With r2SCAN ΔSCF on r2SCAN+rVV10 geometries, we obtain for a surface Al atom (bonded to 3 O, and to N of the adsorbate; 0.4 Å above the adsorbate-free surface's top heavy atom) beside reacted SiH3(NiPr2) (split into C6H16NSi (on Al and O) and H (on Al)) on bare α-Al2O3 (0001) substrate (0.73 nm⁻² coverage) (remark: its lab check passed, but had no case like this; its calibration, in a metal, may not carry over; other products may be lower) a core-level Al 2p3/2 binding energy (from the vacuum level of the adsorbate-free surface, calibrated to one measured line) of 78.96 eV.